Calculations on N-Nb2O5 (-1.2% (001) biaxial strain) with hybrid DFT (HSE06) yield a longest distance from O to its first shell of neighbours of 1.986 Å and a strain normal to the (001) plane of 0.556 %.

With hybrid DFT (HSE06), we obtain for fergusonite LuNbO4 in C2/c (uniaxially strained by -1% along [010]) a longest distance from O to its first shell of neighbours of 1.912 Å and a mean transverse strain of 0.200 %.

With r²SCAN+D3(BJ), we obtain for CH3F2NOS in P-1 (at 2 GPa) a longest distance from O to its first shell of neighbours of 1.414 Å and a change in volume of -11.81 %.

With r²SCAN+rVV10, we obtain for CuO in Cmce a longest distance from O to its first shell of neighbours of 1.965 Å.

With DFT-PBEsol, we obtain for O2 Si1 in P212121 (-1% (001) biaxial strain) a longest distance from O to its first shell of neighbours of 1.621 Å and a strain normal to the (001) plane of -0.169 %.

With DFT (r2SCAN), we obtain for YAlO3 perovskite a longest distance from O to its first shell of neighbours of 1.919 Å.

With HSE06+D3, we obtain for CHN5O3 in Cc (uniaxially strained by -1.6% along [001]) a longest distance from O to its first shell of neighbours of 1.218 Å.

Calculations on orthorhombic LaTiO3 in Pnma with DFT (r2SCAN) yield a longest distance from O to its first shell of neighbours of 2.019 Å.

With DFT (r2SCAN), we obtain for TiO2(B) (uniaxially strained by +0.5% along [100]) a longest distance from O to its first shell of neighbours of 2.126 Å and a mean transverse strain of -0.156 %.

With DFT (r2SCAN), we obtain for Ir1 Mo1 O5 in Amm2 (under 4 GPa pressure) a longest distance from O to its first shell of neighbours of 2.057 Å and a change in volume of -1.794 %.

Calculations on C12H8O4S4 in C2221 with r²SCAN+D3(BJ) yield a longest distance from O to its first shell of neighbours of 1.449 Å.

Calculations on Bi2O2S in Pnnm (+0.5% biaxial strain in the (100) plane) with hybrid DFT (HSE06) yield a longest distance from O to its first shell of neighbours of 2.427 Å.

Calculations on ordered Ta1.5Nb0.5O5 in P1 (uniaxially strained by -1.5% along [100]) with DFT (r2SCAN) yield a longest distance from O to its first shell of neighbours of 2.196 Å and a mean transverse strain of 0.414 %.

With DFT (r2SCAN), we obtain for Pb3GeO8 in P2 (-1.5% biaxial strain in the (001) plane) a longest distance from O to its first shell of neighbours of 2.188 Å and a strain normal to the (001) plane of 1.425 %.

Calculations on C12H4I4O2S4 in P-1 (+0.5% (100) biaxial strain) with r²SCAN+rVV10 yield a longest distance from O to its first shell of neighbours of 1.239 Å and a strain normal to the (100) plane of -0.331 %.

With DFT-PBEsol, we obtain for Fe2 O1 Y1 in Imma (uniaxially strained by -0.5% along [010]) a longest distance from O to its first shell of neighbours of 1.931 Å and a mean transverse strain of 0.212 %.

Calculations on MnSeO4 in Cmcm (-0.75% biaxial strain in the (001) plane) with DFT (r2SCAN) yield a longest distance from O to its first shell of neighbours of 1.678 Å and a strain normal to the (001) plane of 0.865 %.

Calculations on CaIn2SiO6 in Cc (-2.4% biaxial strain in the (001) plane) with DFT (r2SCAN) yield a longest distance from O to its first shell of neighbours of 2.510 Å and a strain normal to the (001) plane of 1.824 %.

Calculations on Cl4 K1 O1 Os1 in C2/m (uniaxially strained by +0.8% along [010]) with r²SCAN+D3(BJ) yield a longest distance from O to its first shell of neighbours of 1.868 Å and a mean transverse strain of -0.261 %.

Calculations on C5H6IN3O2 in P212121 (under 2 GPa pressure) with r²SCAN+D3(BJ) yield a longest distance from O to its first shell of neighbours of 1.231 Å and a change in volume of -10.58 %.

With hybrid DFT (HSE06), we obtain for Bi2WO6 in Aea2 (+1% biaxial strain in the (100) plane) a longest distance from O to its first shell of neighbours of 2.813 Å and a strain normal to the (100) plane of -0.422 %.

Calculations on Li2 O7 Si3 in Pbcm with hybrid DFT (HSE06) yield a longest distance from O to its first shell of neighbours of 1.657 Å.

With hybrid DFT (HSE06), we obtain for Hf1 O3 Sr1 in Cmcm a longest distance from O to its first shell of neighbours of 2.073 Å.

Calculations on alpha-MnSO4 (-3.6% (001) biaxial strain) with DFT (r2SCAN) yield a longest distance from O to its first shell of neighbours of 1.493 Å and a strain normal to the (001) plane of 3.862 %.